With GGA-PBEsol, we obtain for O4RuW in P-421m, No. 113 an E_f of -1.67 eV atom⁻¹.
Calculations on a (11-20) slab of AlAsIn2Sb2 in P3m1, No. 156 (6.7 Å film) with GGA-PBE yield an EA of 4.50 eV.